DFT results

## Zr$_{2}$N (P4$_{2}$/mnm), neutral missing zirconium atom (v$_\text{Zr}$), 24-atom supercell, Zr-rich conditions
DFT-PBE results
remark: doubtful: it includes the strain energy of another functional's geometry
E$_{form}$: 3.70 eV

## MnTe (Cmc2$_{1}$), neutral manganese-on-tellurium antisite defect (Mn$_\text{Te}$), 32-atom supercell, Mn-rich conditions
DFT-PBEsol results
E$_{form}$: 4.11 eV

## AlInGa6N8 (P-42m), neutral N vacancy (V_{N}) (next to 3 Ga and 1 In), 32-atom cell, from the pure elements
PET-OMat-S (machine-learned potential) results
E$_{form}$: 2.03 eV

## NiPtFe$_{2}$ (Cmmm), neutral missing nickel atom (v$_\text{Ni}$), 32-atom simulation cell, with respect to the elemental phases
DFT-PBEsol results
E$_{form}$: 2.06 eV

## ordered Sn$_{0.5}$Ge$_{0.5}$Se$_{2}$ (P-3m1), neutral tin-on-selenium antisite defect (Sn$_\text{Se}$) (next to 3 Sn), 24-atom simulation cell, with respect to the elemental phases
vdW-DF-C09 results
remark: doubtful: it includes the strain energy of another functional's geometry
E$_{form}$: 0.10 eV

## WTaS$_{3}$Se (P3m1), neutral missing tungsten atom (v$_\text{W}$), 24-atom simulation cell, with respect to the elemental phases
PBE+D3(BJ) results
E$_{form}$: 5.24 eV

## Ruddlesden–Popper Ir$_{2}$Sr$_{3}$O$_{7}$ (Ccce), neutral missing oxygen atom (v$_\text{O}$) (site 1 of 3), 48-atom simulation cell, with respect to the elemental phases
SevenNet-0 (machine-learned potential) results
E$_{form}$: 3.57 eV

## Nb$_{4}$BCP$_{2}$ (P-3m1), neutral missing carbon atom (v$_\text{C}$), 32-atom simulation cell, with respect to the elemental phases
PET-OMAD-S (machine-learned potential) results
E$_{form}$: 1.40 eV

## GaB$_{2}$AsSb$_{2}$ (Cm), neutral gallium-on-boron antisite defect (Ga$_\text{B}$), 30-atom simulation cell, with respect to the elemental phases
DFT-PBEsol results
E$_{form}$: -0.36 eV

## Al$_{2}$GaPAs$_{2}$ (P3m1), neutral aluminum-on-phosphorus antisite defect (Al$_\text{P}$), 24-atom simulation cell, with respect to the elemental phases
DFT-PBEsol results
remark: doubtful
E$_{form}$: 3.76 eV

## 1T-PtSe$_{2}$ (P-3m1), neutral missing platinum atom (v$_\text{Pt}$), 27-atom supercell, Pt-rich conditions
PET-OMat-S (machine-learned potential) results
remark: doubtful: it includes the strain energy of another functional's geometry
E$_{form}$: 2.04 eV

## Si$_{2}$CGe (P3m1), neutral missing silicon atom (v$_\text{Si}$) (site 5 of 6), 36-atom simulation cell, with respect to the elemental phases
DFT-PBEsol results
remark: doubtful
E$_{form}$: -1.15 eV

## WTaN$_{2}$ (Imm2), neutral missing tantalum atom (v$_\text{Ta}$), 32-atom simulation cell, with respect to the elemental phases
DFT-PBEsol results
E$_{form}$: 0.22 eV

## ordered Hg$_{0.8}$Zn$_{0.2}$Se (Cm), neutral missing selenium atom (v$_\text{Se}$) (site 2 of 5), 30-atom simulation cell, with respect to the elemental phases
DFT-PBEsol results
E$_{form}$: 1.52 eV

## ordered AlSb$_{0.75}$As$_{0.25}$ (P-43m), neutral oxygen interstitial (O$_\text{i}$), 32-atom simulation cell, with respect to the elemental phases
MACE-MPA-0 (machine-learned potential) results
E$_{form}$: -2.30 eV

## SnHf$_{3}$Se$_{8}$ (P-3m1), neutral missing selenium atom (v$_\text{Se}$) (next to 3 Hf), 36-atom simulation cell, with respect to the elemental phases
rev-vdW-DF2 results
remark: doubtful: it includes the strain energy of another functional's geometry
E$_{form}$: 1.95 eV